Calculated properties

PbS2 (Pnnm), on the lattice of PbSe2 by HSE06 => computed direct gap Eg,dir 1.568 eV
BaZn2MgSi2O8 (No. 147) by HSE06 (remark: without LO-TO splitting) => ω_max(Γ) 973 cm⁻¹